We ran r2SCAN+rVV10 on a bilayer of boron phosphide on WSSe (Se-W-S from the bottom) in AbA Ab stacking (sites lettered from the bottom, anions in capitals, strained to a common lattice) (remark: not checked against measurements) and found that its relative energy with respect to AbA Bc stacking is 45.56 meV per unit cell, its interlayer spacing d (between the facing atomic planes) is 3.711 Å and its electrostatic potential step Δφ across the slab (vacuum above minus below) is -665.5 mV.